Computed values

With r2SCAN, we obtain for Ti4AuC2S [#187] a DOS(EF) (with SOC) of 0.62 per eV per atom. Calculations on Nd4Cu(TeO3)5Cl3 [#5] with r²SCAN shifted to the HSE06 gap yield a long-wavelength limit of the optical refractive index n∞ of 1.99, an electronic contribution to the dielectric constant of 3.96, an index of refraction at 589 nm of 2.04, an optical anisotropy Δn in the long-wavelength limit of 0.030, a Δn(589 nm) of 0.041 and an Abbe's number of 23.